First-principles data

transition-state theory on optB88-vdW//r²SCAN+rVV10 predicts that the reaction Hf(MeCp)2Me(OMe) → C14H19HfO* + H* (by C-H scission; Hf(MeCp)2Me(OMe) = methoxo(methyl)bis(methylcyclopentadienyl)hafnium) at a full inhibitor layer of trimethoxy(propyl)silane (bound by Si(nPr)(OMe)3 → SiC6H15O3* + ½ H2; 1.9 per nm²), less one molecule per cell, on clean (0001) surface of ruthenium (1.57 nm² periodic slab, gas held at 10 Pa) (remark: not checked against measurements; an unconfirmed saddle; assumes that the H is carried off; other bonds change too; with estimated vibrations) has a log10 of the net rate per site in s⁻¹, ignoring competing reactions (150 °C) of -0.2, a log10 of the net rate per site in s⁻¹, ignoring competing reactions (250 °C) of 1.6 and a log10 of the net rate per site in s⁻¹, ignoring competing reactions (350 °C) of 0.7.
ωB97M-V//ωB97X-D3(BJ) gives the dissociation of gaseous SiF2(OSiH3)⁻ into SiF2 and SiH3O⁻ (remark: not checked against measurements) a dissociation energy at 0 K of 2.62 eV.